DFT results

crystal	case	functional	remark	nuclear quadrupole interaction constant C_Q(¹¹⁵In) [MHz]
In-Zn-O in the amorphous phase (In:Zn at. ratio 5:1)	In atom (bonded to 5 O at 2.00 to 2.47 Å), melt-quench model no. 5, without defects	HSE06 on r²SCAN geometries	such values missed their lab check, which had only other elements; a learned potential made the glass	271